Simulation summary

Calculations on monoclinic LiSn2I5 (C2, #5) (uniaxial [100] strain of -1%) with DFT-PBEsol (remark: without LO-TO splitting) yield a highest-frequency Γ mode without LO–TO splitting of 228 cm⁻¹.